Simulation summary

r²SCAN+rVV10 gives BaHgSe2 (space group I4/mcm) a shear modulus μ of 16 GPa and an elastic modulus of 41 GPa. r2SCAN predicts that Mn3Nb8O16 (space group Pmna) has a shear modulus μ of 60 GPa and an elastic modulus of 157 GPa.